| Crystal | Symmetry | expt. | Functional | Result |
|---|---|---|---|---|
| BiZn2AlTe2 | P3m1 | - | r2SCAN+rVV10 | mass density 5.86 g/cm3; formation energy with respect to competing phases 25 meV/atom; cohesive energy 2.78 eV per atom |
| AlTiN2 | R-3m | - | r2SCAN | mass density 4.79 g/cm3; formation energy with respect to competing phases 216 meV/atom; cohesive energy 6.03 eV per atom; N(E_F) 0.32 per eV per atom |
| AlSb | P63mc | AlSb (F-43m): density 4.26 g/cm³ (300 K); AlSb (ZnS type, F-43m): cohesive energy 160 kcal/mol (atomization enthalpy at 298 K, thermochemical cycle) | r2SCAN+rVV10 | mass density 4.23 g/cm3; formation energy with respect to competing phases -236 meV/atom; cohesive energy 3.51 eV per atom |
| CaAlAsO4 | Ccc2 | - | r2SCAN | mass density 3.48 g/cm3; formation energy with respect to competing phases 43 meV/atom; cohesive energy 5.47 eV per atom |
| InSbS | C2/m | - | r2SCAN+rVV10 | mass density 5.04 g/cm3; formation energy with respect to competing phases 57 meV/atom; cohesive energy 3.25 eV per atom |
| Li4Au2InSn | P-4m2 | - | r2SCAN | mass density 8.00 g/cm3; formation energy with respect to competing phases -1 meV/atom; cohesive energy 2.89 eV per atom; N(E_F) 0.26 per eV per atom |
| Sr4CdSi7 | R3 | - | r2SCAN | mass density 3.75 g/cm3; formation energy with respect to competing phases 43 meV/atom; cohesive energy 3.80 eV per atom; N(E_F) 0.04 per eV per atom |
| Hf2CN | R-3m | - | r2SCAN | mass density 13.19 g/cm3; formation energy with respect to competing phases 9 meV/atom; cohesive energy 7.84 eV per atom; N(E_F) 0.22 per eV per atom |
| In3S4 | Cmmm | - | r2SCAN | mass density 4.93 g/cm3; formation energy with respect to competing phases 45 meV/atom; cohesive energy 3.41 eV per atom; N(E_F) 0.13 per eV per atom |
| Sc3O4 | I-43m | - | r2SCAN | mass density 3.76 g/cm3; formation energy with respect to competing phases 161 meV/atom; cohesive energy 6.86 eV per atom; N(E_F) 0.36 per eV per atom |
| Ti4V3SbO18 | P1 | - | r2SCAN | mass density 4.57 g/cm3; formation energy with respect to competing phases 46 meV/atom; cohesive energy 6.02 eV per atom |
| Li3MgGe3O8 | R-3m | - | r2SCAN | mass density 4.49 g/cm3; formation energy with respect to competing phases 281 meV/atom; cohesive energy 4.59 eV per atom; N(E_F) 0.10 per eV per atom |